Computed values

Task: estimate the PBEsol result for Ca3S2Se (space group P-6m2).
Answer: energy of formation -2.1 eV/atom

Q: What does PBE give for WGeSi (space group Cm)?
A: The energy of formation is -0.1 eV/atom.